MgThO3 (space group Pnma, orthorhombic); GGA-PBE; theoretical electronic band gap: 4.72 eV
Bi4NiCoO8 (space group P4cc, tetragonal); r2SCAN+U; theoretical electronic band gap: 1.95 eV
SrTl (space group Fd-3m, cubic), no spin; r²SCAN; theoretical electronic band gap: 0.00 eV
VFeBe4 (space group P-3m1, trigonal); HSE; theoretical electronic band gap: 0.00 eV
LiAlO2 (space group Fd-3m, cubic); r²SCAN; theoretical electronic band gap: 7.36 eV
Na3BaNbO5 (space group C2/m, monoclinic); r2SCAN+rVV10; theoretical electronic band gap: 4.06 eV
(C2H4O2)2(Cl2) (space group P-1, triclinic); r2SCAN+D4; theoretical electronic band gap: 3.55 eV
RuBi4I2 (space group I4/m, tetragonal); HSE; theoretical electronic band gap: 1.08 eV
TlAtF6 (space group R-3, rhombohedral); G0W0 with spin-orbit coupling; theoretical electronic band gap: 5.54 eV
RbSnF3 (space group R3m, rhombohedral); HSE; theoretical electronic band gap: 4.54 eV
Li15Gd2Cu3 (space group P4/mmm, tetragonal); r²SCAN; theoretical electronic band gap: 0.00 eV
ceria (CeO2) (space group Fm-3m, cubic); r²SCAN; theoretical electronic band gap: 2.20 eV [experimental value: band gap = 3.2 eV (approximate value)]
SrI2 (space group Fm-3m, cubic); r2SCANh; theoretical electronic band gap: 4.15 eV
AcCl2F (space group C2/m, monoclinic); HSE; theoretical electronic band gap: 6.22 eV
Eu3Pd2 (space group R-3, rhombohedral); r²SCAN; theoretical electronic band gap: 0.00 eV
RbOs2O6 (space group Fd-3m, cubic); r²SCAN; theoretical electronic band gap: 0.00 eV [experimental value: band gap = 0 eV (a metal, no gap)]
MnAlSiN3 (space group Cc, monoclinic); r²SCAN; theoretical electronic band gap: 2.36 eV
KLuMnSe3 (space group Cmcm, orthorhombic); HSE; theoretical electronic band gap: 2.95 eV
KH4IF4 (space group Amm2); G0W0 with spin-orbit coupling; theoretical electronic band gap: 7.42 eV
RbLuHfO4 (space group Pmma, orthorhombic); HSEsol; theoretical electronic band gap: 5.70 eV
BaAu2O4 (space group I41/a, tetragonal); HSE; theoretical electronic band gap: 3.10 eV
K3AsS4 (space group I-43m, cubic); HSEsol; theoretical electronic band gap: 3.23 eV
Hf2FeSi2 (space group C2/m, monoclinic); GGA-PBEsol; theoretical electronic band gap: 0.00 eV
U6Co6Ni3B4 (space group P6/mmm, hexagonal); r²SCAN; theoretical electronic band gap: 0.00 eV